DFT results

With r2SCAN+rVV10, we obtain for the SnGe2(001) surface in Imma, #74 (film thickness: 9.0 Å, termination: H) an ionization potential of 4.38 eV. With optB88-vdW, we obtain for the YAlN2(100) surface in Pna21, #33 (11.9 Å thick film) an ionization potential of 3.18 eV. With hybrid DFT (HSE06), we obtain for the (110) surface of GeTe2 in I-42d (20.5 Å film) an ionization potential of 5.19 eV. Calculations on the KNCO(11-20) surface in R3m, #160 (12.5 Å thick film) with DFT (PBEsol) yield an ionization potential of 5.64 eV. Calculations on the ScPbIO6(11-20) surface in P312, #149 (10.7 Å thick film) with hybrid DFT (HSE06) yield an ionization potential of 7.95 eV. With PBEsol+D3(BJ), we obtain for an atomically thin sheet of 2H-SnS2 in P-3m1, #164 (5-layer slab) an ionization potential of 6.70 eV. Experiment gives SnS2 (P-3m1) an ionisation energy of 6.44 eV (single crystal, 300 K, slight surface contamination, possible band bending, XPS). With DFT (PBEsol), we obtain for the vacancy-ordered double perovskite Rb2HfCl6(111) surface (17.5 Å thick film) an ionization potential of 6.88 eV. With HISS, we obtain for a neutral O-site vacancy (V_O) in a sheet of H3OBr (cell size N_atoms = 35) (remark: doubtful) an ionization potential of 8.50 eV.